According to scalar-relativistic r²SCAN, an isolated In⁰–Sn⁰ atom pair (state: lowest found, energy reference: free atoms) (remark: not checked against measurements) has an interaction energy at a separation of 2.4 Å of -1.445 eV.

According to scalar-relativistic ωB97M-V, an isolated Kr⁰–Pb⁰ atom pair (state: lowest found, energy reference: free atoms) (remark: not checked against measurements) has an interaction energy at a separation of 0.8 Å of 685.1 eV, an interaction energy at a separation of 0.9 Å of 425.8 eV and an interaction energy at a separation of 1 Å of 270.9 eV.